Computed values

| Compound | System | Theory | Remark | Nuclear quadrupole coupling constant C_Q of ¹⁷O [MHz] |
|---|---|---|---|---|
| underdense amorphous InGaZnO₄ of density 5.24 g/cm³ | O atom (bonded to 2 Ga and 1 Zn; 3.16 Å from the defect) at interstitial H (charge -1; as H on metal; nearest metals Zn at 1.7 Å, Zn at 1.8 Å, In at 3.1 Å, In at 3.4 Å and Zn at 3.7 Å) | LAK on r²SCAN geometries | such values missed their lab check; a learned potential made the glass; the structure isn't a minimum in HSE06; usually not the lowest form at this charge; includes a lasting rearrangement of the glass | 4.58 |